Task: estimate the r2SCAN result for SrAu2Ga2 in P4/nmm.
Answer: unscreened plasma energy of free electrons 5.23 eV, least unscreened plasma energy over polarisations 3.75 eV, lowest plasmon 11.73 eV, plasmonic quality −ε1/ε2 at 633 nm 0.73, sunlight absorbed by an opaque piece 30 % and daylight through a 10 nm film 26 %

Q: What does r2SCAN give for tetragonal Nb$_2$Ru$_5$SiB$_2$ in P4/mbm?
A: The unscreened plasma energy of free electrons is 3.45 eV, the least unscreened plasma energy over polarisations is 1.80 eV, the sunlight absorbed by an opaque piece is 47 %, the daylight through a 10 nm film is 15 %, the width of hyperbolic range is 0.01 eV and the mean interband ε2 from 800 to 2500 nm is 15.

Task: estimate the r2SCAN+rVV10 result for monoclinic PdZrTe$_3$ (palladium zirconium telluride) in P2$_1$/m.
Answer: unscreened plasma energy of free electrons 2.96 eV, least unscreened plasma energy over polarisations 1.77 eV, lowest plasmon 17.01 eV, sunlight absorbed by an opaque piece 53 %, daylight through a 10 nm film 35 % and width of hyperbolic range 0.00 eV

Q: What does r2SCAN give for tetragonal MgAu$_2$Zn$_2$ intermetallic in I4/mmm?
A: The unscreened plasma energy of free electrons is 6.89 eV, the least unscreened plasma energy over polarisations is 6.68 eV, the lowest plasmon is 9.07 eV, the plasmonic quality −ε1/ε2 at 633 nm is 1.5, the sunlight absorbed by an opaque piece is 23 % and the daylight through a 10 nm film is 28 %.